Calculated properties

Crystal & Symmetry & System & Functional & Remark & Result \\
\hline
rock-salt YN & - & (0 0 1) facet, 12.3 Å thick & HSE06@PBE & - & electron affinity 2.6 eV \\
HP3-SiS2 & - & (1 1 0) facet, 17.1 Å thick & GGA-PBEsol & - & ionization potential 6.4 eV \\
tetragonal LiInO2 & - & (1 0 0) facet, 10.8 Å thick & PBE+rVV10L & doubtful: it includes the strain energy of another functional's geometry & surface energy 0.8 J/m² \\
beta-Ge3N4 & P63/m & (0001) surface, 7.8 Å film & HSE06+D3(BJ) & - & computed smallest direct gap 1.802 eV \\
CrH2 & Fm-3m & - & GGA-PBE & not the ground state & density of states within about 0.4 eV of the Fermi level 0.612 states/eV per atom; spin polarisation near the Fermi level 23.38 %; largest spin moment on one atom 0.968 μB \\
SrNi2Ge2 & I4/mmm & (1 0 1) facet, 11.5 Å thick & r²SCAN & - & work function 4.5 eV \\
NbMo & Cmmm & (0 1 0) facet, 6.9 Å thick & GGA-PBE & - & work function 4.6 eV \\
MoSeTe & P3m1 & isolated sheet, 1-layer & optB88-vdW & - & computed smallest direct gap 1.388 eV \\
Ti2GeSi3 & C2 & (100) surface, 8.5 Å film & GGA-PBE & - & surface energy 1.7 J/m² \\
PbSnSeTe & R3m & (11-20) surface, 4.4 Å film & HSE06@PBE & - & electron affinity 3.4 eV \\
MnB & - & (001) film, about 8 Å thick & GGA-PBE & - & work function 4.8 eV \\
CuPt-ordered Ga2AsSb & R3m & - & r2SCAN+D3(BJ) & doubtful & density of states within about 0.2 eV of the Fermi level 0.009 states/eV per atom \\
W3MoS8 & Imm2 & neutral vacant tungsten site (site 1 of 2), 24 atoms per supercell & LAK & doubtful: the moment doesn't fit the electron count, so bands are partly filled on this k-mesh & net spin moment of the cell 1.437 μB; largest spin moment on one atom 0.419 μB \\
rock-salt MgSe & - & (0 0 1) facet, 10.9 Å thick & GGA-PBEsol & - & ionization potential 5.4 eV \\
In2GaAs3 & I-4m2 & (100) surface, 4.2 Å film & GGA-PBEsol & - & electron affinity 3.9 eV \\
wurtzite ZnO & P63mc & N substituting for O, 1 in 18 & AM05 & - & net spin moment of the cell 0.954 μB; largest spin moment on one atom 0.259 μB \\